Computed values

With r2SCAN meta-GGA, we obtain for NaMgAl13Te20 (space group P1) an electronic permittivity by r2SCAN of 6.71.
With r2SCAN meta-GGA, we obtain for hexagonal Ba$_3$(P$_2$S$_6$)S (space group P6$_3$, hexagonal) an electronic permittivity by r2SCAN of 4.36.
With r2SCAN meta-GGA, we obtain for tetragonal BaLuHO$_2$ (space group P4/mmm, tetragonal) an electronic permittivity by r2SCAN of 4.27.
Calculations on orthorhombic La$_3$Bi$_5$O$_8$I$_4$Br$_4$ (space group Cmm2, orthorhombic) with r2SCAN meta-GGA yield an electronic permittivity by r2SCAN of 5.44.
Calculations on SrCaAlSbO6 (space group Pc) with r2SCAN meta-GGA yield an electronic permittivity by r2SCAN of 3.65.
With r2SCAN meta-GGA, we obtain for trigonal Mg$_5$Ga$_6$SnSe$_9$S$_6$ (space group P31m, trigonal) an electronic permittivity by r2SCAN of 7.06.
Calculations on tetragonal Cu$_3$ZnAl$_2$Si$_5$AsP$_{12}$ (space group I$\bar{4}$, tetragonal) with r2SCAN meta-GGA yield an electronic permittivity by r2SCAN of 11.53.
Calculations on Zn16PbSn7Si8P32 (space group P-4) with r2SCAN meta-GGA yield an electronic permittivity by r2SCAN of 10.16.